First-principles data

formula & system & functional & remark & result \\
\hline
Al substituting for Ru at the asymmetric 52.2° grain boundary (3 -4 0)/(2 -11 10) (Σ75) in CsCl-type RuAl & lowest arrangement found, 3.0 antisite atoms per nm² & r2SCAN + Landauer transport & this method missed its lab check on pure metals' clean boundaries & ASR (area-specific resistance) 2.06 fΩ m²; electron reflection coefficient R (mean), (3 4̄ 0) side incidence 73.6 %; electron reflection coefficient R (mean), (2 1̄1 10) side incidence 73.7 %; G/A (Landauer) 0.3580 ×10¹⁵ S/m² \\
single rhodium adatom on a bare MgO(100) surface & - & transition-state theory on PBEsol with r2SCAN+rVV10's prefactor & the same calculation in r2SCAN+rVV10 missed its lab check on barriers & surface-diffusion hop rate per path, lowest-barrier direction, 25 °C 5.5e+09 s⁻¹; surface-diffusion hop rate per path, lowest-barrier direction, 100 °C 1.5e+10 s⁻¹ \\
clean (111) facet of Cu & reaction Ru(EtCp)2 → C14H17Ru* + H* (by C-H scission; Ru(EtCp)2 = bis(ethylcyclopentadienyl)ruthenium) at a full inhibitor layer of benzotriazole (bound by benzotriazole → C6H4N3* + ½ H2; 4.7 per nm²), less one molecule per cell,, surface cell area 1.48 nm², p = 10 Pa & transition-state theory on rev-vdW-DF2//r2SCAN+rVV10 & not checked against measurements; the inhibitors move aside, over an unknown barrier; with estimated vibrations & Arrhenius activation energy of the surface reaction starting from the adsorbed state at 250 °C 2.54 eV; log10 of the forward rate constant from the adsorbed state (s⁻¹) at 250 °C -10.6; common logarithm of the rate coefficient for the reverse process (per second) at 250 °C 8.7; log10 of the reaction probability per surface collision at 250 °C -24.7 \\
N2H4* → NH2NH* + H* on Rh(111) precovered with 3.0 CH2CHCH2/nm² & surface cell area 1.01 nm² & rev-vdW-DF2 & this method missed its lab check on clean surfaces' barriers; any barrier to entering the layer is left out & TS energy vs. gas-phase reactant -0.36 eV \\